Computed values

compound  symmetry  case  method  remark  result
Bi2FeAlO6  R3  -  DFT-PBE  doubtful  direction-averaged hole mass m$_h$ (harmonic mean) 4.956 m_0
monoclinic CSi$_2$O$_6$  No. 5  -  DFT-PBEsol  -  direction-averaged hole mass m$_h$ (harmonic mean) 2.722 m_0; isotropic shear modulus μ (Hill approximation) 63.36 GPa; Young's modulus (Voigt–Reuss–Hill average) 151.1 GPa
trigonal InAl$_3$N$_4$  No. 156  -1% biaxial strain in the (0001) plane  DFT-PBEsol  -  direction-averaged hole mass m$_h$ (harmonic mean) 0.768 m_0; E$_{strained}$ − E$_{unstrained}$ 2.866 meV per atom; direction-averaged in-plane stress σ$_{ip}$ (positive for tension) -3.852 GPa
tetragonal PbSrHf$_2$O$_6$  No. 123  on the lattice of BaSrHf2O6  DFT-PBEsol  doubtful  direction-averaged hole mass m$_h$ (harmonic mean) 1.494 m_0